Compound & Space group & Case & Theory & Density of states within about 0.2 eV of the Fermi level [states/eV per atom] & Spin polarisation near the Fermi level [%] & Largest spin moment on one atom [μB] & expt. \\
\hline
orthorhombic FeNi3 & Pmmn & under +3% shear between [100] and [001] & PW91 & 0.849 & -62.51 & 2.736 & unstrained FeNi3 (phase not stated): ordered moment 2.91 μB (for Fe) \\